Computed values

1. NiNb4Se8 (space group P63/mmc): r2SCAN meta-GGA (remark: with most of the surface rearranged) share of the equilibrium shape on {0001} 45 %